ωB97M-V/SMD//B3LYP-D4 predicts that the aqueous TiF₃-OTi(OH)₃ + HCl reaction (Ti–O cleavage, TiO₂ cluster model) (route starting with metal binding of the new group, in 1 M pre-associated etchant with 3 extra explicit solvent waters) (remark: this method missed its lab check; a structure keeps a stray imaginary mode; includes the metal's uptake of water; the metal may hold too few waters; forms with a further bridge, which can be much lower, were left out) has a Gibbs free energy of the second intermediate (bond intact, new non-water ligand on the metal) relative to the separated reactants at 25 °C of -35.6 kJ/mol. r2SCAN-D4/SMD//B3LYP-D4 predicts that the aqueous cleavage of the Si-O bond of Si(OH)3-OAl(OH)3⁻ (a cluster model of a silicate of Al) by OH⁻ (3 further explicit waters, etchant at 1 mol/L, associative path) (remark: this method missed its lab check; continuum solvation is poor at so high a charge; includes the metal's uptake of water; the metal may hold too few waters; forms with a further bridge, which can be much lower, were left out) has a G_rel of intermediate 2 (adduct, 25 °C, reference: reactants at infinite separation) of 50.4 kJ/mol and a Gibbs energy ΔG of the Si–O bond-breaking transition state TS3 at 25 °C referenced to infinitely separated reactants of 60.9 kJ/mol.